AlRu (Pm-3m), nitrogen atoms inserted at random interstitial positions, N_defects/N_sites = 2.8/100 by r²SCAN on PBEsol geometries -> rough share of the projected density of states at the Fermi level (on Ru) 99 %, rough share of the projected density of states at the Fermi level (on Al) 0.0 %, rough share of the projected density of states at the Fermi level (on N) 1 %